DFT results

* Mn-Al compound Mn4Al3, film with its surfaces parallel to the (001) planes, about 10 Å thick ({100} on the underlying cubic axes), with In for the outermost Al: LDA near-Fermi-level density of states (DOS, window half-width ≈ 0.2 eV) 1.012 states/eV per atom, largest atomic spin magnetic moment 0.000 μ_B, spin polarization near EF 11.83 %
* Rh-Pd compound Rh4Pd, film with its surfaces parallel to the (001) planes, about 14 Å thick ({110} on the underlying cubic axes), with Ir for the outermost Rh: PBEsol near-Fermi-level density of states (DOS, window half-width ≈ 0.2 eV) 1.556 states/eV per atom